DFT results

KCaPt6B2(10-13) surface in P6/mmm | r²SCAN+rVV10 | surface formation energy: 1.62 J m-2
Au3Ga(NO2)4(NO3)16 in P-1, (010) surface | r²SCAN+rVV10 | surface formation energy: 0.24 J m-2
Sc2Ni3P4(111) surface in Cmce, spin polarisation off | DFT-r2SCAN | surface formation energy: 0.90 J m-2
Mn2Al2B(010) surface in Cmcm | DFT-r2SCAN | surface formation energy: 1.22 J m-2
NaGeP in P63mc, (10-10) surface | r²SCAN+rVV10 | surface formation energy: 0.81 J m-2
La10Bi8O27(010) surface in P1 | DFT-r2SCAN (remark: may be polar) | surface formation energy: 0.32 J m-2
Dy2MoO6(110) surface in C2/c | DFT-r2SCAN | surface formation energy: 0.93 J m-2
HfZrNiP(10-1) surface in P2_1/m, spin polarisation off | DFT-r2SCAN | surface formation energy: 1.86 J m-2
La2Co2Te(0001) surface in P6_3/mmc | DFT-r2SCAN | surface formation energy: 0.86 J m-2
RuO4(211) surface in P-43n | r²SCAN+rVV10 | surface formation energy: 0.19 J m-2
Nb10Ge6C(2-1-12) surface in P-31m | DFT-r2SCAN | surface formation energy: 2.00 J m-2
Sc2RhIn in P4/mmm, (001) surface | DFT-r2SCAN | surface formation energy: 1.36 J m-2
YbB4 in P4/mbm, (221) surface | r²SCAN+rVV10 | surface formation energy: 2.26 J m-2
Ba2AuScO4 in P4/mmm, (110) surface | DFT-r2SCAN | surface formation energy: 0.85 J m-2
KAgHfTe3 in P21/m, (10-2) surface | r²SCAN+rVV10 | surface formation energy: 0.40 J m-2
ScSb15Br48 in Cm, (111) surface | r²SCAN+rVV10 | surface formation energy: 0.17 J m-2